r2SCAN+rVV10 gives the reaction P=O + NH3 → P(NH2)-OH of one molecule with one P=O bond in borophosphosilicate glass with a 3:2:14 molar ratio of boron to phosphorus to silicon (model composition Si28B6P4O75) (at one 1.46 Å bond picked for a low product, with the attacked P bonded to 4 O, and the double bond's O to 1 P, with the molecule beside it, before it reacts) (remark: the glass is a bond-switching model; other bonds change too) a Bader effective charge of the P being attacked of 3.78 e, a net Bader charge on the double-bond oxygen of -1.48 e, a Bader charge of the nitrogen from the molecule of -1.42 e and a Bader charge of the transferred hydrogen of 0.51 e.